Calculated properties

formula & symmetry & functional & result \\
\hline
MgRuPtSn & Pmmm & DFT (r2SCAN) & net moment 0.0 μB/atom \\
CuGa$_3$Ge$_2$Sc$_3$ & P$\bar{6}$2m, hexagonal & DFT (r2SCAN) & colour CIELAB (L*) 78; colour CIELAB (a*) 3; colour CIELAB (b*) -1; colour CIELAB (C*) 3 \\